Calculations on Fe4 Rh3 in I4/mmm, #139 with DFT (r2SCAN) yield a unscreened plasma energy of free electrons of 5.41 eV, a least unscreened plasma energy over polarisations of 4.75 eV, a lowest plasmon of 21.17 eV, a plasmonic quality −ε1/ε2 at 633 nm of 0.20, a sunlight absorbed by an opaque piece of 36 % and a daylight through a 10 nm film of 18 %.
With r²SCAN+rVV10, we obtain for InGe6Se8 in R-3 a formation energy of -0.22 eV per atom.
With r²SCAN+rVV10, we obtain for Ac2 Bi1 N1 in P4/nmm, #129 a nearest neighbours (Ac–N) of 2.38 Å and a nearest neighbours (Ac–Bi) of 3.53 Å.
With DFT (r2SCAN), we obtain for In1 Ti2 in Cmcm, #63 a resistivity times mean free path along worst axis of 46.5 ×10⁻¹⁶ Ω m².
With DFT (r2SCAN), we obtain for Li2 Se4 Sn1 Zr1 in P2/m, #10 a mean Bader basin volume (Li) of 4.1 Å³, a mean Bader basin volume (Zr) of 14.1 Å³, a mean Bader basin volume (Sn) of 21.1 Å³ and a mean Bader basin volume (Se) of 34.0 Å³.
With DFT (r2SCAN), we obtain for Al1 Nb6 Ta1 in Pm-3, #200 (remark: metallic, and in good metals electrons carry most of the heat) a bulk over shear modulus of 2.61, a longitudinal sound speed of 5.46 km/s, a transverse sound speed of 2.75 km/s, a mean sound speed of 3.08 km/s, a Debye temperature of 351 K and a minimum lattice thermal conductivity of 0.89 W/(m K).
With DFT (r2SCAN), we obtain for Mn3 Rh4 Sn1 in I4/mmm, #139 a bulk modulus of 176 GPa.
With r²SCAN+U, we obtain for Cs1 F6 Mn1 Pu1 in P312, #149 a nearest neighbours (Mn–F) of 2.13 Å, a nearest neighbours (Pu–F) of 2.29 Å and a nearest neighbours (Cs–F) of 3.04 Å.